{"formula": "ZnSO4", "sg": "#216", "expt.": "ZnSO4 (orthorhombic, Pnma): density = 3.8 g/cm³ (298 K)", "xc": "DFT-r2SCAN", "a-axis lattice constant [Å]": 7.789, "density [g/cm³]": 2.269, "average nearest-neighbor distance ⟨dNN⟩ [Å]": 1.539}